At the rev-vdW-DF2 on r2SCAN+rVV10 geometries level, the reaction Ge-Ge + HF → Ge-F + H-Ge of one molecule with one Ge-Ge bond in amorphous GeSe (at one 2.53 Å bond picked as typical, with the attacked Ge bonded to 2 Se and 2 Ge, and the leaving Ge to 2 Se and 2 Ge at angles of 95°, 108° and 139° to the bond) (remark: barely checked against measurements; a learned potential made the glass; probably about 0.2 eV too low, to judge by coupled cluster on molecules) shows a transition-state energy relative to the gas-phase molecule and pristine glass of 1.49 eV and an E_act with respect to the molecule's most favorable state next to the bond of 1.69 eV.
At the RPBE//rev-vdW-DF2 level, the reaction CH3OH* → CH3O* + H* on Al-terminated D023-ZrAl3(110) shows an activation energy (Ea) relative to the adsorbed reactant state of 0.48 eV and an ETS relative to the gas-phase reactant of 0.14 eV.
At the r2SCAN level, a Zn atom (neighbours O at 1.97, 2.07, 2.08 and 2.22 Å; H at 1.65 Å; nearest metal Zn at 2.97 Å; 1.65 Å from the defect) at interstitial H (charge -1; as H on metal; nearest metals Zn at 1.7 Å, Zn at 1.8 Å, Ga at 3.0 Å, Ga at 3.1 Å and Ga at 3.1 Å) in amorphous Ga-Zn-O with Ga:Zn = 1:1 (remark: not checked against measurements; a learned potential made the glass; usually not the lowest form at this charge; without the cell's charged background, about 0.2 eV higher per unit of positive charge; with the core hole its sign may differ) shows an initial-state Zn 1s core-level binding energy shift relative to the Zn average in the defect-free film of -0.21 eV and a defect-induced initial-state shift in the Zn 1s binding energy of the same atom of -0.40 eV.
According to one-shot HSE06 on r2SCAN+rVV10 orbitals and geometries, a free-standing Hf0.5Zr0.5O2 slab (parent phase: monoclinic P21/c, orientation: (111), cation layers: 6) (Hf and Zr in alternate planes, bare, doped with 2 Gd for Hf and 1 O vacancy per 49 Å² cell, dopants in the second cation layer) (remark: not checked against measurements; the k-mesh can miss a band edge; 4f levels left out) has an ionization potential (IP) at the face nearest the dopants of 7.12 eV, an ionization energy at the surface far from the dopants of 7.92 eV, a dopant-side electron affinity of 2.14 eV, an EEA at the face opposite the dopant side of 2.94 eV and a calculated Eg (counting any surface states) of 4.98 eV.
According to PBEsol on r2SCAN+rVV10 geometries, a shorted capacitor of polar (Pca21) Hf0.5Zr0.5O2 (001) between O-ended IrO2(100) electrodes (8 cation planes thick, ordered alloy, rutile IrO2 strained to fit the film, abrupt single-domain model, polarization counted from cubic fluorite, with 1 O removed for each outermost cation at its top interface, polarized toward the top interface) (remark: not checked against measurements; some inner layers became tetragonal or distorted; an electrode reconstructed) has an out-of-plane internal field E_int in the film (positive if parallel to the polarization) of -9.8 MV/cm.
According to optB88-vdW//rev-vdW-DF2, an adlayer of RuCp on Al/Ru-terminated RuAl(110) (1.77 nm² cell) (remark: not checked against measurements; at best metastable in rev-vdW-DF2; a forced packing, past saturation) has a mean formation energy per adsorbate at 4.5 per nm², against Ru(s), CH4(g) and H2(g) of 5.66 eV.
According to PBEsol on HSE06 geometries, Li on Mg's site next to Ti on Mg's site in MgO in Fm-3m (charge 0, spin 1/2, about Cs symmetry, nucleus: O with 1 Ti at 2.05 Å, 4 Mg at 2.06 to 2.11 Å and 1 Li at 2.21 Å, 2.05 Å from the atom with the most spin) has an isotropic ¹⁷O hyperfine constant A_iso of 2.66 MHz, an anisotropic ¹⁷O hyperfine coupling constant b (A∥ = a + 2b) of -5.07 MHz, an eQV_zz/h at the ¹⁷O nucleus of -0.88 MHz and a spin density integrated over the atom's Voronoi cell of 0.034 electrons.
According to r2SCAN+rVV10 with HSE06 band edges, the Ru_i defect in GaAlSb2 in #115 (an ordered alloy) (remark: a lower state may be missing) has a lowest stable net charge of 0.00 e.
At the HSE06 level, the (C_B–Vac_N) defect complex in h-BN (at the measured lattice, charge +1, spin 1/2, about C2v symmetry, nucleus: B with 2 N at 1.42 to 1.47 Å, 2.66 Å from the atom with the most spin, mean of 2 alike) shows a boron-11 quadrupole coupling constant (QCC) of 3.49 MHz, a nuclear quadrupole coupling asymmetry η of 0.53, a spin density integrated over the atom's Voronoi cell of 0.132 electrons, a Ns↑ − Ns↓ in the atom's PAW sphere of 0.023 electrons and a p contribution to the site's PAW-sphere spin magnetisation of 0.058 electrons.
At the PBEsol level, a 2-atom Ru cluster on Si(100)-(2×1), with one OH and one H on each dimer, and every OH on the same side of the row (lowest form found, including any reaction with the surface) (remark: the same calculation in r2SCAN+rVV10 missed its lab check; may include a change of the surface itself; an atom lies within the surface; the lowest form lies wholly beneath the top layer; it reacts with the surface, and a lower structure may well be missing) shows a per-atom dissociation energy of the supported cluster into isolated adatoms of 0.56 eV, an energy per atom relative to the bulk metal of 0.37 eV and an energy released per atom on forming the adsorbed cluster from free gas-phase atoms (positive if exothermic) of 7.40 eV.
At the RPBE//rev-vdW-DF2 level, TiI4 adsorbate on gamma-TiAl(110) (Al termination) precovered with I at 6.6 nm⁻² (1.37 nm² cell) (remark: the same calculation in rev-vdW-DF2 missed its lab check on clean surfaces; the surface itself rearranges; may include a further rebuilding of the surface) shows an adsorption energy E_ads (negative = bound) of 0.26 eV.
According to r2SCAN, a Zn atom (bonded to 4 O; 3.98 Å from the defect) at an O vacancy (charge +2; the missing O was bonded to 1 Ga and 2 Zn; nearest metals Zn at 1.8 Å, Ga at 1.9 Å, Zn at 2.2 Å, Ga at 3.1 Å and Zn at 3.4 Å) in amorphous Ga-Zn-O with Ga:Zn = 1:2 (remark: such values missed their lab check; a learned potential made the glass; includes a lasting rearrangement of the glass) has a ⁶⁷Zn quadrupole coupling constant (C_Q) of -13.4 MHz and an asymmetry parameter of the nuclear quadrupole interaction of 0.50.
At the r2SCAN-D4//ωB97X-D3(BJ) level, the gas-phase dissociative electron attachment e⁻ + Hf(NHtBu)(OMe)3 → Hf(NHtBu)(OMe)2 + OCH3⁻ (remark: not checked against measurements) shows a thermochemical onset at 0 K of 3.49 eV.
According to transition-state theory on HSE06-D3(BJ)//r2SCAN+rVV10, the etch step (*Ge)GeF3 + H(g) → *Ge• + GeHF3(g) (H• breaking the last Ge-Ge back bond; once the site has reacted with 2 F2) on Ge(110), with one F on each top Ge atom (1.36 nm² cell) (remark: this method missed its lab check on barriers; a barrierless path may exist; its electronic state is in doubt; semilocal DFT tends to lower or remove radicals' barriers) has a log10(rate/s⁻¹) per free site, from the gas at 1 Torr and 25 °C of -5.7, a log10(rate/s⁻¹) per free site, from the gas at 1 Torr and 250 °C of -1.0 and a log10(rate/s⁻¹) per free site, from the gas at 1 Torr and 600 °C of 1.4.
At the LC-ωPBE + transition-state theory with a kT/h prefactor level, an In dangling bond with two P and one O back bonds near the interface between Al2O3 and In-terminated InP(001) (0.4 Å into the InP from interface 2, the lower cation-terminated (001) face of InP against Al2O3, total charge 0, reaction: In• + NH3 → In-NH2 + H) (remark: one path at one site in one model; the released atom ends up bonded, not free; not checked against measurements) shows a log10(k_rev/s⁻¹) with zero-point energy correction at 125 °C of 1.4 and a log10(k_rev/s⁻¹) with zero-point energy correction at 400 °C of 6.3.
According to r2SCAN-D4//ωB97X-D3(BJ), the gas-phase abstraction SiH(N(CH3)2)3 + O → SiH(N(CH2)(CH3))(N(CH3)2)2 + OH has a ΔH_rxn at 298 K of -72.9 kJ mol⁻¹.
At the r2SCAN+rVV10 level, a free-standing TiO2(110) thin film (rutile, P42/mnm, 6 cation layers) (2×1 cell, bare, doped with 2 Gd for Ti and 1 O vacancy per 38 Å² cell, dopants in the outermost cation layer) (remark: this method missed its lab check; includes a lasting rearrangement of the host) shows a segregation energy E_seg relative to the centre of the film (negative if favourable) of -0.492 eV per Gd.
According to DD-r2SCAN, the (Li_Al–Mg_Al) defect complex in AlN (in its lowest form at each charge) (remark: the spin is unsure; its two charges lie on unlike sites or axes; not checked against measurements) has a trap level Et − Ev (0/1-) of 1.44 eV, a pressure coefficient of the energy separation from the VBM up to the (0/-1) level of -1 meV/GPa and a pressure coefficient of the depth of the (0/-1) charge transition level below the conduction band edge of 45 meV/GPa.
At the PBEsol level, Ag randomly substituted for Al in Al3Sc in #221 (2.9 per 100 lattice sites, or 4% of the Al sites) shows a g(EF), electronic density of states per atom at the Fermi level of 0.32 states/(eV atom).
According to r2SCAN on r2SCAN+rVV10 geometries, intact adsorbed Si(OMe)4 on bare Cu(111) (coverage 1.14 per nm²) has a Φ_(surface+adsorbate) of 3.91 eV.
At the HSE06 ΔSCF on r2SCAN geometries level, F on O's site next to F on O's site in alpha-quartz GeO2 in P3121 (charge 0, atom: F with 1 Ge at 1.77 Å, part of the defect) (remark: such values missed their lab check, which had only other elements) shows a F 1s XPS chemical shift vs. F on the O site (q = +1) of -2.16 eV.
At the RPBE on rescaled rev-vdW-DF2 geometries level, inward diffusion of F at the Rh(110) surface (1.6 F atoms/nm², from its most stable site on the surface to that up to 2.15 Å deep) (remark: not checked against measurements; the saddle leads to a state with a displaced host atom) shows an energy barrier for the entire pathway, neglecting zero-point vibrational energy of 4.57 eV.
At the HSE06 level, an O dangling bond (backed by one Si) with added F near the interface of SiO2 on Si0.75Ge0.25(001) strained to Si (5.4 Å into the amorphous SiO2 from interface 1) (remark: one site in one model; one charge is only metastable; a lower structure may be missing; the passivant doesn't stay bonded at the defect; the defect moves or rebonds away from this site; this method missed its lab check) shows a 0/-1 CTL relative to the Si0.75Ge0.25 VBM of -0.81 eV and a -1/-2 CTL relative to the Si0.75Ge0.25 VBM of 1.15 eV.
At the r2SCAN on HSE06 geometries level, In on Hf's site next to Nb on Hf's site in monoclinic HfO2 in P21/c (charge +1, spin 1/2, about C1 symmetry, nucleus: Hf with 7 O at 2.04 to 2.20 Å, 2.14 Å from the atom with the most spin) (remark: the isotropic part lacks core polarization) shows an A_iso(¹⁷⁷Hf) of -17.8 MHz and an axial part (A∥ − A_iso)/2 of the ¹⁷⁷Hf hyperfine tensor of -0.67 MHz.
According to DD-PBE0 on r2SCAN geometries, Mo_i in amorphous CaMgSi2O6 (charge +3, Fermi level at mid-gap, mean over cells' lowest sites) (remark: not checked against measurements; a learned potential made the glass) has a solution energy relative to a free molybdenum atom of -5.54 eV.
At the RPBE//rev-vdW-DF2 level, the reaction Ru(CH3)Cp(CO)2* → Ru(CH3)(CO)2* + (Cp)* on Ru(0001) precovered with 10.1 O per nm² (1.59 nm² cell) (remark: DFT didn't follow the whole path) shows an ETS relative to the gas-phase reactant of 2.86 eV.
According to HSE06, a Si dangling bond (backed by two Si and one Ge) with added Cl near the interface of SiO2 on Si0.5Ge0.5(001) strained to Si (0.8 Å into the Si0.5Ge0.5 from interface 2) (remark: one site in one model) has a net spin moment of the cell at charge 0 of 0.00 μ_B, a shortest interatomic distance from the Cl atom to a bonded neighbour, Si, charge state 0 of 2.057 Å and an IAO-based partial atomic charge on Cl at total charge 0 of -0.24 e.
According to ωB97M-V/C-PCM//B3LYP-D4 with no outer waters, the aqueous equilibrium [VO(H2O)5]²⁺ + C2H6O7P2²⁻ ⇌ [VO(C2H6O7P2)(H2O)3] + 2 H2O (ligand, in any protonation state: 1-hydroxyethane-1,1-diphosphonate) (remark: the same calculation in ωB97M-V/SMD missed its lab check) has a decadic logarithm of the complexation constant at 25 °C of 28.4.
At the r2SCAN level, the (B_Be–B_Be) defect complex in α-BeO (charge -2, C1 symmetry, local vibrational mode: the 2nd highest of 2) shows a squared amplitude of the normalised mass-weighted eigenvector on one O atom at a distance of 1.39 Å from the defect B of 0.28, a fraction of the mode's kinetic energy on the defect B atom that is closer to its nearest O of 0.25, a fractional contribution to the mode's kinetic energy from the defect boron atom whose nearest oxygen neighbour is further away of 0.24, a squared amplitude of the normalised mass-weighted eigenvector on one O atom at a distance of 1.44 Å from the defect B of 0.08 and an angle of the mode eigenvector to the c axis at the defect boron atom lying closer to its nearest oxygen neighbour of 32 degrees.
According to r2SCAN, an O atom (bonded to 1 In and 3 Zn at 1.96 to 2.10 Å) in amorphous In-Zn-O with In:Zn = 1:3 (defect-free, quenched sample 5) (remark: such values missed their lab check; a learned potential made the glass) has a ¹⁷O C_Q of 3.18 MHz and an asymmetry parameter of the nuclear quadrupole interaction of 0.74.
At the rev-vdW-DF2 level, the dissociation of adsorbed CH3CCH into adsorbed CH3CC and H on W(110) (remark: not checked against measurements) shows a ΔE_rxn (species adsorbed separately) of -0.02 eV.
According to HSE06 on r2SCAN geometries, an O atom (bonded to 1 In and 2 Ga; 3.92 Å from the defect) at an O vacancy holding one H (charge -1; as H on metal; the missing O was bonded to 1 In and 2 Ga; nearest metals In at 1.8 Å, Ga at 2.0 Å, Ga at 2.2 Å, Ga at 3.3 Å and Ga at 3.5 Å) in amorphous In-Ga-O with In:Ga = 1:5 (remark: such values missed their lab check; a learned potential made the glass; metals trap two of the electrons, and in HSE06 such forms are almost never as stable as charge +1) has a ¹⁷O C_Q of 5.20 MHz.